Task: estimate the r2SCAN with a full core hole result for an O atom (of a hydroxyl; neighbours Zn at 2.08 Å (which has 4 O), In at 2.18 Å (5 O), In at 2.35 Å (6 O); H at 0.985 Å; 0.99 Å from the defect) at interstitial H (charge +1; as a hydroxyl; nearest metals In at 2.5 Å, In at 2.7 Å, Zn at 2.7 Å, In at 2.9 Å and In at 3.1 Å) in amorphous mixed oxide of indium, gallium and zinc in the atomic proportions 10:1:1 (1 eV broadening, energy scale calibrated to ZnO's measured peak) (remark: not checked against measurements; a learned potential made the glass).
Answer: peak cross-section of the O K-edge absorption (1st of 2 peaks) 1.63 Mb and peak cross-section of the O K-edge absorption (2nd of 2 peaks) 0.68 Mb

Task: estimate the r2SCAN + SOC result for cubic Ru₇Lu₄Ge₆ (space group No. 229) (r2SCAN structure).
Answer: product ρλ of resistivity and mean free path (constant mean free path) 28.8 ×10⁻¹⁶ Ω m²

Q: What does ωB97X-D3(BJ) give for the gas-phase ligand exchange MoH2Cp2 + AlI3 → MoHCp2I + AlHI2?
A: The reaction entropy at 298 K and 1 bar is 10.9 J/(mol K) and the zero-point contribution to the reaction enthalpy is -0.5 kJ/mol.

Task: estimate the RPBE-D3//r2SCAN+rVV10 result for CF2 adsorbed on hydroxylated monoclinic HfO2(-111), with 2.3 terminal OH, 2.3 bridging OH and 2.3 H2O per nm² (coverage 0.76 per nm², intact) (remark: not checked against measurements; at best metastable, as a reacted form is lower in r2SCAN+rVV10; a bond of the surface opens).
Answer: adsorption energy (negative if bound) -0.93 eV

Task: estimate the ωB97M-V/SMD//B3LYP-D4 result for the second transition state in the aqueous cleavage of the Si-N bond of SiF3-NHSi(OH)3 (a cluster model of silicon nitride) by OH⁻ (3 further explicit waters, etchant at 1 mol/L, associative path; at this point: Si-O forms).
Answer: Si-N Wiberg bond order (bond to the leaving group) 0.69, intrinsic atomic orbital charge on the central Si 1.93 e, intrinsic atomic orbital charge on the leaving N -1.22 e and Si-O Wiberg bond order (forming bond) 0.15

Q: What does RPBE + transition-state theory with a kT/h prefactor give for an unsaturated bond on a C atom bonded to three Si atoms, close to the interface of SiO₂ on the polar faces of 4H-SiC, model 4 (0.8 Å into the 4H-SiC from interface 2, the C face, (000-1), of 4H-SiC against SiO2, total charge 0, reaction: C• + H2 → C-H + H) (remark: one path at one site in one model; the same calculation in HSE06 missed its lab check)?
A: The log10 of the zero-point-corrected forward rate per second (at 125 °C) is 9.7 and the log10 of the zero-point-corrected forward rate per second (at 400 °C) is 11.3.

Task: estimate the HSE06 result for the Bᵢ defect in c-boron nitride (charge 0, spin 1/2, about C2v symmetry, nucleus: B with 4 N at 1.43 to 1.60 Å, 1.43 Å from the atom with the most spin, mean of 2 alike) (remark: in a test radical the isotropic part was over 25% off the all-electron value).
Answer: principal ¹¹B hyperfine value (smallest in size) -8.04 MHz, principal ¹¹B hyperfine value (middle in size) -14.7 MHz, principal ¹¹B hyperfine value (largest in size) -15.9 MHz and core-polarization part of the isotropic ¹¹B hyperfine coupling 1.85 MHz

Task: estimate the transition-state theory on optB88-vdW//r2SCAN+rVV10 result for MoO2Cl2 adsorbed on a full inhibitor layer of methanesulfonic acid (bound by MeSO3H + OH* → CH3SO3* + H2O; 3.4 per nm²), less one molecule per cell, on amorphous SiO₂ surface bearing 4.1 OH groups per nm² (1.45 nm² cell) (remark: not checked against measurements; one patch of a glass that a learned potential made; the slab has a lower form; with estimated vibrations).
Answer: Arrhenius activation energy of molecular desorption (400 °C) 0.69 eV, log10 of the rate constant of molecular desorption in s⁻¹ (250 °C) 9.8, log10 of the rate constant of molecular desorption in s⁻¹ (400 °C) 11.3 and log10 of the rate constant of molecular desorption in s⁻¹ (550 °C) 12.2

Task: estimate the rev-vdW-DF2 result for TiBr₂ bound to the Si-terminated (210) face of TiSi (unit cell with b < c < a) (remark: this method missed its lab check).
Answer: formation energy (against Ti(s), HBr(g) and H2(g)) -4.09 eV

Task: estimate the transition-state theory on rev-vdW-DF2//r2SCAN+rVV10 result for the reaction [C2H3O2]* + Hf(NEtMe)4 → NEtMe* + [C2H3O2]Hf(NEtMe)3* (Hf(NEtMe)4 = tetrakis(ethylmethylamido)hafnium) at a full inhibitor layer of acetic acid (bound by AcOH → C2H3O2* + ½ H2; 7.4 per nm²) on bare W(110) (1.48 nm² cell, gas at 10 Pa) (remark: not checked against measurements; a surface atom is drawn up, over an unknown barrier; from a constrained structure, not a true saddle; with estimated vibrations).
Answer: log10 of the rate constant of the reaction from the adsorbed state in s⁻¹ (250 °C) -69.0

Q: What does PBEsol ΔSCF on r2SCAN+rVV10 geometries give for a C atom (bonded to H, 2 C and Ti; one of 5 alike) of gaseous (cyclopentadienyl)trimethoxotitanium (TiCp(OMe)3) (isolated molecule)?
A: The core-level C 1s binding energy (from the vacuum level, calibrated to one measured line) is 290.30 eV and the core-level C 1s binding-energy shift (relative to C bonded to 4 H in gaseous CH4) is -0.54 eV.

Q: What does PBEsol with a finer k-mesh on r2SCAN+rVV10 geometries give for a shorted MIM capacitor with a wurtzite Al₀.₆₇Sc₀.₃₃N(0001) dielectric and Pt(111) electrodes (12 cation planes thick, ordered alloy with zigzag chains of the rarer cation, fcc Pt strained to fit the film, abrupt single-domain model) (remark: the same calculation in HSE06 missed its lab check)?
A: The electron barrier (interface that the polarization points away from) is 1.53 eV, the electron barrier (interface that the polarization points toward) is 1.84 eV, the hole barrier (interface that the polarization points away from) is 1.31 eV and the hole barrier (interface that the polarization points toward) is 1.00 eV.

Q: What does HSE06 ΔSCF on r2SCAN geometries give for a hydroxyl's O at interstitial H (charge +1) in amorphous mixed oxide of indium, gallium and zinc in the atomic proportions 2:1:2 (remark: a learned potential made the glass; some sites aren't minima in HSE06; some sites include a lasting rearrangement of the glass)?
A: The scatter (1σ) of the core-level O 1s binding-energy shift (over 14 sites) is 0.44 eV.

Task: estimate the r2SCAN+rVV10 result for HCOOH adsorbed on bare RuO2(110) (coverage 0.85 per nm², intact) (remark: this method missed its lab check; the slab's magnetism is unchecked; the slab's magnetism is probably much exaggerated; at best metastable, as a reacted form is lower in r2SCAN+rVV10).
Answer: adsorption energy (negative if bound) -1.49 eV

Q: What does RPBE//rev-vdW-DF2 give for the reaction Sc(Me-amd)Cp2(g) + Al(N(CH3)2)3(g) → ScAl(s) + 3 CH3NCH2(g) + 6 C2H2(g) + 2 HCN(g) + 4 H2(g) (Me-amd: N,N'-dimethylacetamidinate) (remark: this method missed its lab check, putting depositions too far uphill)?
A: The electronic reaction energy is 21.17 eV, the reaction free energy with each gas at 1 bar (200 °C) is 9.89 eV, the reaction free energy with each gas at 1 bar (300 °C) is 7.91 eV and the reaction free energy with each gas at 1 bar (400 °C) is 5.92 eV.

Task: estimate the RPBE//rev-vdW-DF2 result for the reaction SiOH* → OH* + Si* on Si-terminated tetragonal WSi2(112) (remark: not checked against measurements).
Answer: reaction energy (each species adsorbed separately) -0.63 eV

Q: What does r2SCAN give for an O atom (of a hydroxyl; neighbours Zn at 2.01 Å (which has 4 O), Zn at 2.06 Å (4 O), In at 2.34 Å (6 O); H at 0.968 Å; 0.97 Å from the defect) at interstitial H (charge -1; as a hydroxyl; nearest metals Zn at 2.6 Å, Zn at 2.7 Å, Zn at 2.8 Å, In at 2.9 Å and In at 3.3 Å) in amorphous InGaZnO4 (cooled at 270 K/ps) (remark: not checked against measurements; a learned potential made the glass; metals trap two of the electrons, and in HSE06 such forms are almost never as stable as charge +1; includes a lasting rearrangement of the glass; without the cell's charged background, about 0.2 eV higher per unit of positive charge; with the core hole its sign may differ)?
A: The initial-state O 1s binding-energy shift (relative to its element's mean in the defect-free film) is 0.75 eV and the initial-state O 1s binding-energy shift (relative to the same atom without the defect) is 0.80 eV.

Q: What does CCSD(T)//ωB97X-D3(BJ) give for cleavage of the OsO₂F–F bond in gas-phase OsO₂F₂ (remark: not checked against measurements; some of this molecule's thresholds have a large triples correction)?
A: The bond dissociation energy at 0 K is 3.35 eV.

Task: estimate the ωB97M-V//r2SCAN+rVV10 result for a full inhibitor layer of methanethiol (bound by MeSH + OH* → CH3S* + H2O) on amorphous Al2O3 with 7.2 OH per nm² (1.11 nm² cell, 4.5 molecules per nm²) (remark: r2SCAN+rVV10 missed its lab check on layers' densities and losses; one patch of a glass that a learned potential made; the full layer is unfavourable at 200 °C and 100 Pa; the slab has a lower form).
Answer: mean reaction energy per molecule 0.25 eV and reaction energy of putting back the most weakly held molecule 0.25 eV

Q: What does r2SCAN give for an O atom (bonded to 1 In, 1 Ga and 2 Zn; 3.12 Å from the defect) at an O vacancy holding two H (charge 0; as two H on metals; the missing O was bonded to 1 In, 1 Ga and 2 Zn; nearest metals Zn at 1.9 Å, Ga at 1.9 Å, Zn at 2.2 Å, In at 2.8 Å and Ga at 3.4 Å) in amorphous mixed oxide of indium, gallium and zinc in the atomic proportions 3:1:2 (remark: not checked against measurements; a learned potential made the glass; with the core hole its sign may differ)?
A: The initial-state O 1s binding-energy shift (relative to its element's mean in the defect-free film) is 0.27 eV and the initial-state O 1s binding-energy shift (relative to the same atom without the defect) is -0.20 eV.

Task: estimate the RPBE ΔSCF on r2SCAN+rVV10 geometries result for an N atom (in C9H24NO3Si, which has no bond to the surface; bonded to 3 H and C; donating an H bond to O) of reacted (3-aminopropyl)triethoxysilane (turned into C9H24NO3Si (with H from the slab, with no bond to the surface)) on Ru(0001), with a full layer of H in fcc hollows (coverage 0.63 per nm²) (remark: not checked against measurements; other products may be lower; a charge-transfer final state, so the main line may lie higher).
Answer: core-level N 1s binding-energy shift (relative to N bonded to 2 H and C in gaseous APTES, after adding the adsorbate-free surface's work function) 2.29 eV

Q: What does transition-state theory on HSE06-D3(BJ)//r2SCAN+rVV10 give for MoCl5 adsorbed on a full inhibitor layer of acetic acid (bound by AcOH + OH* → C2H3O2* + H2O; 4.5 per nm²) on hydroxylated monoclinic ZrO2(-111), with 4.5 bridging OH per nm² (1.33 nm² cell) (remark: not checked against measurements; with estimated vibrations)?
A: The Arrhenius activation energy of molecular desorption (400 °C) is 0.74 eV, the log10 of the rate constant of molecular desorption in s⁻¹ (250 °C) is 9.4, the log10 of the rate constant of molecular desorption in s⁻¹ (400 °C) is 11.0 and the log10 of the rate constant of molecular desorption in s⁻¹ (550 °C) is 12.0.

Task: estimate the r2SCAN+rVV10 result for the Mo(100) surface carrying 2.5 adsorbed chlorine atoms per nm², with no termination before adsorption (0.79 nm² cell) (remark: from a provisional projection; r2SCAN+rVV10's magnetism here may be an artefact).
Answer: mean Cl-Mo ICOHP (added Cl bonded to 2 Mo) -2.56 eV and mean Cl-Mo bond order ICOBI (added Cl bonded to 2 Mo) 0.38

Task: estimate the r2SCAN result for the (Au_Si + Hᵢ) complex in Si (elemental silicon) (net spin 1 μB at charge -1 and 0 μB at charge -2) (remark: one charge would lose its carrier to a band).
Answer: mass-weighted displacement ΔQ between the charge states (-1/-2) 2.12 amu^½ Å and largest displacement of an atom between the charge states (-1/-2) 0.29 Å